Q: What does r2SCAN give for an In atom (bonded to 6 O; 2.85 Å from the defect) at an O vacancy holding two H (charge +2; as one H on metal and a hydroxyl; the missing O was bonded to 1 In and 2 Ga; nearest metals Ga at 1.9 Å, In at 2.1 Å, Ga at 2.5 Å, In at 3.1 Å and Ga at 3.5 Å) in In-Ga-Zn oxide (amorphous, 2:3:1 metal atomic ratio) (remark: not checked against measurements; a learned potential made the glass; without the cell's charged background, about 0.2 eV higher per unit of positive charge; with the core hole its sign may differ)?
A: The initial-state In 1s core-level binding energy shift relative to the In average in the defect-free film is 0.76 eV and the initial-state In 1s core-level shift (CLS) from the same atom's binding energy in the pristine structure is 0.52 eV.

Q: What does r²SCAN+rVV10 give for the band of the scissor of NH2 bonded to two Ir (2 modes per cell) at the reacting site after the step N2H4 → NH2* + NH2* (N2H4 dissociates at its N-N bond) on bare iridium (111) substrate (supercell cross-section 1.0 nm²) (remark: not checked against measurements; the product may have lower forms)?
A: The IR band intensity per simulation cell (electric field along the surface normal) is 59 km/mol.

Task: estimate the rev-vdW-DF2 result for an ordered monolayer of the carboxylic acid C7H5F9O2 (R-COOH → RCOO* + ½ H2, R = 1H,1H,2H,2H-perfluorohexyl) on adsorbate-free Cu(100) surface (2.63 molecules per square nanometre, with 1 in the computational cell) (remark: not checked against measurements).
Answer: average reaction energy per adsorbate (uncoated surface and gas as reference, negative = favourable) -1.29 eV, grafting energy per unit area from the vapour onto the ungrafted surface (negative = favourable) -3.4 eV/nm² and surface work function prior to functionalisation 4.81 eV

Task: estimate the ωB97M-V with measured sublimation enthalpies and rev-vdW-DF2's formation energy of the solid result for the reaction 5 TiCl4(g) + 3 SiCl4(g) + 16 H2(g) → Ti5Si3(s) + 32 HCl(g) (remark: this method missed its lab check).
Answer: enthalpy of reaction at 298 K 21.20 eV

Task: estimate the HSE06 ΔSCF on r²SCAN+rVV10 geometries result for a C atom (bonded to H, 2 C and Hf; one of 10 alike) of intact adsorbed HfCp2Me2 on dried amorphous SiO2, with strained, exposed Si and 1.4 free OH per nm² (coverage 0.69 per nm²) (remark: its lab check passed, but had no case like this; one small patch, and a learned potential made the glass; the surface is metastable, as it has a lower form; partly dissociated, with a bond stretched by over 18%; at best metastable, as a reacted form is lower).
Answer: C 1s core-level binding energy (CLBE, from the surface's pre-adsorption vacuum level, aligned to one measured peak) 291.56 eV

Task: estimate the PBEsol ΔSCF on r²SCAN+rVV10 geometries result for an F atom (bonded to C; F-C 1.31 Å; one of 2 alike) of intact adsorbed hexafluorobutadiene on clean (100) surface of MgO (at a coverage of 0.71/nm²) (remark: not checked against measurements; at best metastable, as a reacted form is lower).
Answer: ΔEB(F 1s) relative to gas-phase C4F6, F bonded to C at 1.31 Å -1.99 eV

Task: estimate the LAK on r²SCAN geometries result for an In atom (with a share of the trapped electrons; neighbours O at 2.15, 2.16, 2.19, 2.39 and 2.43 Å; nearest metal In at 2.84 Å; 3.07 Å from the defect) at interstitial H (charge -1; as a hydroxyl; nearest metals Zn at 2.7 Å, In at 2.7 Å, In at 3.1 Å, Zn at 3.2 Å and Ga at 3.3 Å) in In-Ga-Zn oxide (amorphous, 1:4:1 metal atomic ratio) (remark: such values missed their lab check, which had only other elements; a learned potential made the glass; metals trap two of the electrons, and in HSE06 such forms are almost never as stable as charge +1).
Answer: quadrupole coupling constant C_Q of ¹¹⁵In 200 MHz and quadrupole asymmetry parameter η 0.72

Task: estimate the binary-encounter-Bethe (BEB) theory on G0W0 levels//ωB97X-D3(BJ) result for gaseous HfCp2(OH) (name: bis(cyclopentadienyl)(hydroxo)hafnium) (remark: not checked against measurements).
Answer: σ_max (total electron-impact ionization) 32.1 Å² and electron energy at which the ionization cross section peaks 70 eV

Q: What does optB86b-vdW on r²SCAN geometries give for Au-site Y in cubic purple plague in No. 225 (remark: not checked against measurements)?
A: The solution energy of Y relative to bulk Y and bulk Au is 3.01 eV.

Q: What does PBEsol give for Hf diffusion along the (10-12)[1-210] symmetric tilt grain boundary in hcp Ru (remark: the same calculation in r2SCAN missed its lab check)?
A: The activation energy for migration of the Hf–vacancy pair on Ru sites along [1-210] is 2.56 eV and the activation energy for migration of the Hf–vacancy pair on Ru sites along [10-1-1] is 3.64 eV.

Task: estimate the r2SCAN result for Fe on Ga's site next to Li on Ga's site in beta-Ga2O3 in C2/m (in its lowest form at each charge) (remark: the supercell may bias an open shell's anisotropy; not checked against measurements).
Answer: dΔE_f/dε for (001) in-plane biaxial strain (positive in tension), q = -1, εF = 0 at the VBM 15 meV/% and formation energy change per unit tensile strain under [100] uniaxial stress, q = -1, EF at the valence band maximum -11 meV/%

Task: estimate the r2SCAN result for an In atom (bonded to 5 O; 3.17 Å from the defect) at an O vacancy holding two H (charge 0; as two H on metals; the missing O was bonded to 4 In; nearest metals In at 2.1 Å, In at 2.2 Å, In at 2.3 Å, In at 2.4 Å and Ga at 3.2 Å) in In-Ga-Zn oxide (amorphous, 4:1:1 metal atomic ratio) (remark: such values missed their lab check, which had only other elements; a learned potential made the glass).
Answer: quadrupole coupling constant C_Q of ¹¹⁵In 212 MHz and quadrupole asymmetry parameter η 0.80

Q: What does r²SCAN+rVV10 give for tetragonal (P42/nmc) Hf0.5Zr0.5O2 with Be on 3.12% of the cation sites and compensating vacancies on 1.56% of the O sites (clamped to the polar phase's (001) plane at -2% biaxial strain, in its own lowest orientation, one quasi-random Zr16Hf15BeO63 cell)?
A: The mean in-plane stress (tensile positive) is -8.1 GPa.

Task: estimate the r2SCAN result for a Zn atom (bonded to 4 O; 3.20 Å from the defect) at an O vacancy holding one H (charge +1; as H on metal; the missing O was bonded to 2 Ga and 1 Zn; nearest metals Ga at 2.1 Å, Zn at 2.3 Å, Ga at 2.4 Å, Ga at 3.0 Å and Zn at 3.2 Å) in amorphous ternary oxide containing gallium and zinc in a mole ratio of 1 to 2 (remark: such values missed their lab check; a learned potential made the glass; includes a lasting rearrangement of the glass).
Answer: C_Q (e²qQ/h) of ⁶⁷Zn -11.5 MHz and quadrupole asymmetry parameter η 0.74

Task: estimate the ωB97M-V/SMD//B3LYP-D4 with no outer waters and a literature proton hydration energy result for the dissociation equilibrium [La(C6H5O2)(H2O)8]²⁺ ⇄ H⁺ + [La(C6H4O2)(H2O)7]⁺ + H2O in aqueous medium (ligand, in any protonation state: catecholate) (remark: this method missed its lab check; the method's mean absolute error on like measurements is 4.1 log units).
Answer: pK_a at 25 °C 5.0 and ΔG° of reaction at 25 °C 28.7 kJ/mol

Task: estimate the r2SCAN result for a W interstitial defect in wurtzite gallium nitride (net charge 0 e) (remark: metastable, as the same atoms form a lower defect).
Answer: N Bader charge (one atom, 4.2 Å from the defect center) -1.61 e and N Bader charge (one atom, 4.3 Å from the defect center) -1.61 e

Task: estimate the harmonic transition-state theory on optB88-vdW//rev-vdW-DF2 result for Si3H8* dissociation into SiH3SiHSiH3* and H* on the Si-terminated (112) surface of tetragonal MoSi2 with 8.1 preadsorbed Cl atoms per nm² (cell cross-section 1.24 nm^2) (remark: the same calculation in rev-vdW-DF2 missed its lab check on clean surfaces' barriers; the layer has a lower arrangement that the search missed; the surface itself rearranges; the layer rearranges into a higher form than its reference, and a lower one may exist; may include a further rebuilding of the surface).
Answer: log10 γ (reaction probability per gas-phase collision with the surface, no blocking by the layer, 300 °C) -16.9

Task: estimate the harmonic transition-state theory on RPBE//rev-vdW-DF2 result for the reaction Si3H8* → SiH3SiH2* + SiH3* on Ni/Si-terminated NiSi(111) precovered with 1.9 (EtCp) per nm² (cell cross-section 1.54 nm^2) (remark: the barrier may be too high, as the path starts above the reactants' lowest state; the saddle has no imaginary mode on a rigid slab; an earlier saddle may be higher; the reactant is unbound in this method, so this means little).
Answer: log10 k_fwd (s⁻¹) at 200 °C 5.6, log10 k_fwd (s⁻¹) at 300 °C 6.7 and log10 k_fwd (s⁻¹) at 400 °C 7.5

Task: estimate the transition-state theory on RPBE with PBEsol's prefactor result for H_1 on Pd(100) (remark: the same calculation in r2SCAN+rVV10 missed its lab check on barriers; the saddle is unconfirmed; the slab's magnetism may be an artefact; only a scale, as the barrier is under 3 kT).
Answer: adatom hop rate per path along the easy diffusion direction at 25 °C 7e+10 s⁻¹, adatom hop rate per path along the easy diffusion direction at 100 °C 1.5e+11 s⁻¹, adatom hop rate per path along the easy diffusion direction at 250 °C 3.5e+11 s⁻¹ and adatom hop rate per path along the easy diffusion direction at 400 °C 5.2e+11 s⁻¹

Q: What does r2SCAN give for an O atom (bonded to 3 In; to 4 In without the defect; 3.08 Å from the defect) at interstitial H (charge -1; as H on metal; nearest metals In at 1.8 Å, In at 2.3 Å, In at 2.4 Å, In at 3.6 Å and In at 3.7 Å) in amorphous ternary oxide containing indium and zinc in a mole ratio of 5 to 1 (remark: not checked against measurements; a learned potential made the glass; usually not the lowest form at this charge; includes a lasting rearrangement of the glass; without the cell's charged background, about 0.2 eV higher per unit of positive charge; with the core hole its sign may differ)?
A: The initial-state O 1s core-level binding energy shift relative to the O average in the defect-free film is -0.11 eV and the initial-state O 1s core-level shift (CLS) from the same atom's binding energy in the pristine structure is -0.04 eV.

Task: estimate the r2SCAN result for an O atom (bonded to 2 In and 2 Zn; 2.63 Å from the defect) at interstitial H (charge +1; as a hydroxyl; nearest metals Zn at 2.3 Å, Zn at 2.3 Å, Zn at 2.6 Å, Zn at 2.9 Å and In at 3.0 Å) in amorphous ternary oxide containing indium and zinc in a mole ratio of 1 to 1 (remark: such values missed their lab check; a learned potential made the glass).
Answer: ¹⁷O quadrupolar coupling constant C_Q -1.37 MHz and quadrupole asymmetry parameter η 0.52

Task: estimate the rev-vdW-DF2 result for the reaction SiHCl3* → SiCl3* + H* on Co/Si-terminated CoSi(100) precovered with 0.6 iPr-dad per nm² (1.56 nm² cell, iPr-dad: 1,4-diisopropyl-1,4-diazabutadiene).
Answer: Si–H distance in the transition state, breaking bond 2.66 angstrom, magnitude of the imaginary vibrational wavenumber at the saddle point, slab kept rigid 474 cm⁻¹, net Bader charge of the adsorbate at the transition state -0.57 e and E_ZPE(TS) − E_ZPE(IS) -0.06 eV

Q: What does ωB97M-V/SMD//B3LYP-D4 give for the aqueous cleavage of the Si-O bond of Si(OH)3-OH by water (helped by acetic acid) (plus 3 explicit H2O, etchant conc. 1 M, proceeding associatively) (remark: this method missed its lab check)?
A: The gas-phase electronic contribution to ΔG‡ at 25 °C is 7.7 kJ/mol, the continuum solvation correction ΔΔG_solv to the free-energy barrier at 25 °C is 14.6 kJ/mol, the zero-point correction to the Gibbs free energy barrier at 25 °C is -2.0 kJ/mol, the finite-temperature enthalpy correction to the Gibbs free energy barrier (without ZPVE) at 25 °C is -2.5 kJ/mol and the −TΔS contribution to ΔG‡ at 25 °C is 55.0 kJ/mol.

Q: What does PBEsol ΔSCF on r²SCAN+rVV10 geometries give for a surface Ag atom (bonded to 9 Ag, and to Ti of the adsorbate; 0.1 Å below the adsorbate-free surface's top heavy atom) beside the adsorbed product of the step TiCl4 → TiCl3* + Cl* on bare Ag(111) slab (at a coverage of 0.87/nm²) (remark: its lab check passed, but had no case like this; the product may have lower forms)?
A: The Ag 3d5/2 BE (vs. EF, one-point calibration to experiment) is 368.40 eV and the Ag 3d5/2 core-level shift with respect to the substrate line is 0.09 eV.